[rev-vdW-DF2] reaction Co(tmeda)Cl2* → Co(CH3N(CH3)CH2CHN(CH3)CH3)Cl2* + H* on Si-terminated CoSi2(111) precovered with 16.1 Si per nm², 1.49 nm² cell, tmeda: tetramethylethylenediamine (remark: this method missed its lab check on clean surfaces' barriers; the clean surface was searched harder than the layer; only an estimate, as no saddle converged; a reactant or product has no intact minimum; the clean surface's value is doubtful; it binds differently on the clean surface): transition-state destabilization relative to the clean surface, both energies referenced to the gas (positive = less stable) = 0.64 eV
[DFT (PBEsol)] Cr at the coincidence interface of Mo(110) with Ti-terminated TiN(111), one solute atom per 0.98 nm², matched at 14:13 surface cells, rotated by 0.8°, TiN strained by 0.2% and -2.7% (remark: the same calculation in r2SCAN missed its lab check; an idealized interface, with no sites tried inside the TiN): Rice-Wang ΔW_sep per solute, solute retained on the cleaved Mo surface (< 0 embrittling) = 0.12 eV
[DD-PBE0] O vacancy occupied by a single H atom in amorphous In2O3, 150-atom cells (remark: a learned potential made the glass; not checked against measurements; only 5 of 12 sites gave a value; in r2SCAN it would probably ionise first at some sites): standard deviation among sites of the lowest single-hop barrier for hydrogen hopping from a metal to a hydroxyl, charge state +1 = 0.32 eV
[r2SCAN ΔSCF on r2SCAN+rVV10 geometries] α-cristobalite SiO2(101) with 4.9 single silanols per nm², F atom (in CH3F4W; bonded to W; accepting an H bond from O; one of 4 alike) of the adsorbed product of the step O-WF5* + AlMe3 → O-WMeF4* + AlMe2F (earlier: WF6 binds at O-H and loses F as HF), coverage 0.61 per nm² (remark: not checked against measurements; the product may have lower forms): F 1s core-electron binding energy shift (ΔCEBE) relative to F bound to W in an isolated WF6 molecule = -2.11 eV, F 1s binding-energy shift excluding final-state relaxation, relative to F bound to W in gaseous WF6 = -1.12 eV, electronic relaxation part of the fluorine 1s XPS shift, referenced to F attached to W in WF6 vapour = -0.99 eV
[ωB97X-D3(BJ)] gaseous InBr: electric dipole magnitude = 3.44 D
[r2SCAN+rVV10] amorphous InGaZnO4 with 6.9 OH/nm², band of the O-H stretch of weakly hydrogen-bonded OH bonded to Ga and In (one mode per cell) at the reacting site after the step O-SiH2(NEt2)* + H2O → O-SiH2(OH)* + HNEt2 (earlier: SiH2(NEt2)2 binds at O-H and loses NEt2 as HNEt2), 1.2 nm² cell (remark: not checked against measurements; one small patch, and a learned potential made the glass; the product may have lower forms): absolute IR intensity A per cell (E-field perpendicular to the surface) = 35 km/mol
[r2SCAN on r2SCAN+rVV10 geometries] glassy phosphosilicate network of composition Si32P4O74 with 0.125 P atoms per Si, reaction P-O + H2S → P-SH + H-O of one molecule with one P-O bond, at one 1.58 Å bond picked for a low transition state, with the attacked P bonded to 4 O, and the leaving O to 1 P and 1 Si at an angle of 143° to the bond (remark: the same calculation in r2SCAN+rVV10 missed its lab check on reaction energies; the glass is a bond-switching model): ΔE_r with respect to the isolated gas molecule and the empty glass host (exothermic if < 0) = 0.23 eV
[r2SCAN+rVV10] bare Cu(111), band of the skeletal bend at N bonded to two C and two Cu (mixed with the antisymmetric Cu-N stretch of N bonded to two C and two Cu; the lower in wavenumber of 2 such; one mode per cell) at the reacting site after the step SiMe3(NMe2) → SiMe3* + NMe2*, 0.9 nm² cell (remark: the product may have lower forms): relative weight of the specified vibration in the band = 39 %
[ωB97M-V//ωB97X-D3(BJ)] the gas-phase dissociation LaH(OEt)2⁻ → La(OEt)2 + H⁻ (remark: not checked against measurements): dissociation energy at 0 K = 2.56 eV
[r2SCAN+rVV10] threefold-coordinated Ga with a dangling bond, bonded to two As and one O, near the interface of Al2O3 on the Ga-terminated GaAs(001) surface, 0.5 Å into the GaAs from interface 2, the lower cation-terminated (001) face of GaAs against Al2O3, total charge 0, reaction: Ga• + HCl → Ga-Cl + H (remark: one path at one site in one model; an end point may not be fully relaxed; may include a change elsewhere in the stack; not checked against measurements): reaction energy for infinitely separated reactants and products = 0.52 eV
[DD-PBE0 on HSE06 geometries] m-HfO2, Zr_Hf-Cu_i, charge +2, spin 1/2, about C1 symmetry, nucleus: Cu with 4 O at 1.90 to 1.91 Å and 2 Hf at 2.55 Å, part of the defect and with the most spin (remark: not checked against measurements): ⁶³Cu quadrupole coupling constant C_Q = 15.2 MHz
[ωB97X-D3(BJ)] transition state for gas-phase ligand exchange between Co(CH2CHCH2)(CO)3 and Al(C2H5)3 to give Co(C2H5)(CO)3 and Al(CH2CHCH2)(C2H5)2, singlet path, step 1 of 2: Co-C internuclear distance for the bond broken in going from reactants to products = 2.00 Å, Mayer bond order of the reaction's scissile Co–C bond = 0.98, Al-C internuclear distance for the bond broken in going from reactants to products = 1.98 Å, Mayer bond order of the reaction's scissile Al–C bond = 1.03, Co-C bond distance (bond that forms during the reaction) = 3.31 Å, Mayer bond order (MBO) of the Co–C bond created during the reaction = 0.04
[r2SCAN on HSE06 geometries] bixbyite Y2O3, Ge_Y-N_O, charge +3, spin 1/2, on the Y site with 6 O at a mean 2.28 Å, about C1 symmetry, nucleus: N with 1 O at 1.35 Å, 1 Ge at 1.90 Å and 1 Y at 3.13 Å, part of the defect and with the most spin: ¹⁴N NQCC = -4.29 MHz, local spin population from Voronoi analysis = 0.711 electrons
[HSE06 on r2SCAN geometries] rutile GeO2 (P42/mnm) with a 2.08% H fraction on the O sublattice (1.5×10²¹ cm⁻³), periodic array of neutral dopants, at the undoped r2SCAN lattice, no spin-orbit coupling (remark: not checked against measurements; one dopant per cell can't show mixed charge states): number of free electrons donated by each dopant atom = 1
[hybrid DFT (HSE06)] alpha-Al2O3, La_Al-Mg_Al, charge 0, spin 1/2, about C1 symmetry, nucleus: Al with 6 O at 1.85 to 1.97 Å, 1.86 Å from the atom with the most spin: aluminum-27 nuclear quadrupole coupling eQV_zz/h = 2.22 MHz, electric field gradient asymmetry parameter = 0.87, local spin population from Voronoi analysis = -0.005 electrons, s-projected spin magnetization within the atom's PAW sphere = -0.001 electrons, net p-electron spin within the atom's projector augmented-wave sphere = -0.003 electrons, d-projected spin magnetization within the atom's PAW sphere = -0.001 electrons
[r2SCAN ΔSCF] amorphous indium-gallium oxide (1:2 In:Ga), O atom (of a hydroxyl; neighbours Ga at 1.91 Å (which has 4 O), In at 2.29 Å (6 O), In at 2.33 Å (6 O); H at 0.991 Å; 0.99 Å from the defect) at interstitial H (charge +1; as a hydroxyl; nearest metals Ga at 2.4 Å, Ga at 2.5 Å, In at 2.5 Å, Ga at 2.6 Å and In at 2.8 Å) (remark: a learned potential made the glass; without the cell's charged background, about 0.2 eV higher per unit of positive charge): O 1s core-level shift (CLS) from the mean O binding energy in the pristine film = 1.67 eV
[r2SCAN molecular dynamics] initially bare Si(100), with buckled dimers (p(2×2)), after adding 10.2 Cl per nm², one impact of a neutral 25 eV Kr atom, incident along the normal, aimed at a point 0.1 Å from the highest Si atom, on a line that passes 1.85 Å from Cl 1.0 Å above the top and 0.10 Å from Si at the top, slab at 0 K, depths below the host's highest atom, negative above it (remark: one trajectory, not a mean): kinetic energy of the impinging particle at a simulation time of 77.1 fs = 0.11 eV, kinetic energy of the impinging particle at a simulation time of 119.1 fs = 0.20 eV, kinetic energy of the impinging particle at a simulation time of 245.1 fs = 0.22 eV, kinetic energy of the impinging particle at a simulation time of 371.1 fs = 0.39 eV, kinetic energy of the impinging particle at a simulation time of 497.1 fs = 0.89 eV, kinetic energy of the impinging particle at a simulation time of 623.1 fs = 0.91 eV
[r2SCAN ΔSCF] Ge, Bi_Ge-S_Ge, at the measured lattice, charge -1, atom: S with 3 Ge at 2.27 to 2.84 Å, part of the defect (remark: such values missed their lab check, which had only other elements; one k-point can split like atoms by about 0.3 eV): S 2p BE shift referenced to the sulfur-on-germanium defect with charge 0 = -1.02 eV, initial-state contribution to the S 2p core-level shift relative to substitutional S on the Ge site in charge state 0 = -1.11 eV, core-hole screening contribution to the S 2p binding-energy shift with respect to substitutional S_Ge with charge 0 = 0.09 eV
[DFT (r2SCAN)] P-for-Sc substitution at the coincidence-type interphase boundary between (111)-oriented Al3Sc and (0001)-oriented Ru, one solute atom per 0.87 nm², matched at 3:13 surface cells, rotated by 16.1°, Ru strained by 2.7% and 2.7% (remark: not checked against measurements; an idealized interface, with no sites tried inside the Ru; the solute relaxes over 1 Å off that site): minimum segregation energy over all sites, relative to a substitutional site in bulk Al3Sc (negative if bound) = -1.97 eV
[PBE0-D3(BJ)/SMD//B3LYP-D4] aqueous Si–N cleavage of the Si(OH)3-NHSi(NH2)3 cluster model of SiN_x with water as the reactant and H3PO4 as the promoter, 3 further explicit waters, etchant at 1 mol/L, associative path (remark: this method missed its lab check; in ωB97M-V/SMD it lies below a neighboring minimum, so is no barrier from that side): ΔG of TS2 vs. separated reactants (H transfer, 25 °C) = 28.5 kJ/mol
[B3LYP-D4/C-PCM] third transition state in the aqueous cleavage of the In-O bond of In(OH)2(H2O)-OIn(OH)2(H2O) (a cluster model of In2O3) by two HF, 3 further explicit waters, etchant at 1 mol/L, its parts already together, a path on which the metal first binds the new group; at this point: In-O breaks: In–O(leaving group) distance = 3.208 Å, absolute value of the imaginary frequency = 90 cm⁻¹
[r2SCAN+rVV10] Zr-doped layered hexagonal Al0.75Sc0.25N with charge-compensating cation vacancies (Zr on 6.25%, vacancies on 2.08% of cation sites), layers held flat, clamped to the wurtzite phase's (0001) plane at +3% biaxial strain, one quasi-random Al32Sc12Zr3N48 cell (remark: not checked against measurements): lattice parameter a = 3.374 Å, lattice parameter c = 4.368 Å
[r2SCAN+rVV10] clean Rh(111) surface, band of the antisymmetric deformation of CH3 bonded to N (the lower in wavenumber of 2 such; 2 modes per cell) at the reacting site after the step SiMe3(NMe2) → SiMe3* + NMe2*, 1.0 nm² cell (remark: such values missed their lab check in r2SCAN+rVV10; the product may have lower forms): lowest harmonic frequency in the band = 1377 cm⁻¹, harmonic wavenumber of the highest mode in the band = 1399 cm⁻¹
[rev-vdW-DF2//r2SCAN+rVV10] 5-fold site on the ScF3(100) surface, reaction Sc* + NMe3(g) → Sc(NMe3)* at a top Sc atom (originally bonded to 5 F), 1.62 nm² cell (remark: not checked against measurements; includes a rearrangement of the surface): reaction energy of the ligand's uptake = -1.52 eV